Within r²SCAN, an O atom (neighbours Ga at 1.83 Å (which has 4 O), Zn at 1.95 Å (4 O), In at 2.06 Å (5 O); 2.53 Å from the defect) at an O vacancy (charge 0; the missing O was bonded to 1 In and 2 Zn; nearest metals Zn at 1.9 Å, In at 1.9 Å, Zn at 2.3 Å, Ga at 2.8 Å and Ga at 3.0 Å) in am-InGaZnO4 (remark: not checked against measurements; a learned potential made the glass; with the core hole its sign may differ) is found to have an initial-state O 1s binding-energy shift (relative to its element's mean in the defect-free film) of 0.24 eV and an initial-state O 1s binding-energy shift (relative to the same atom without the defect) of 0.28 eV.